Computed values

## rutile GeO2 (space group P42/mnm), Ru on Ge's site, charge +1, spin 3/2, about D2h symmetry, nucleus: Ge with 6 O at 1.85 to 1.91 Å, 2.93 Å from the atom with the most spin, mean of 2 alike
PBEsol on HSE06 geometries results
remark: not a gapped ground state in this method
quadrupole coupling eQVzz/h of ⁷³Ge: 12.8 MHz
net spin on the atom (in its Voronoi cell): 0.014 electrons